Computed values

With DFT (PBEsol), we obtain for Mn substituting for Fe (next to 4 Fe and 4 Ni) in Fe6Co2PtNi (P4mm) (16.7% Mn) a lattice constant a of 2.737 Å, a lattice constant c of 15.35 Å, a mean distance from the doped site to its 8 nearest neighbours of 2.417 Å and a change in volume per atom of -0.235 %.

With BLYP, we obtain for LiNbRhIn (F-43m, No. 216) (remark: doubtful) a mean electron mass of 0.27 m_e.